Computed values

Li3LaAs2 (space group P-3m1), share: 5 | HSE06 with 5% exact exchange | band gap by HSE06 with 5% exact exchange 0.57 eV